[r2SCAN] CaRhBi (space group Pnma), (100) surface, 3.6 Å film: mean distance to the nearest neighbour = 2.640 Å, distance between the film's outermost nuclei = 2.903 Å, shortest distance between two atoms = 2.604 Å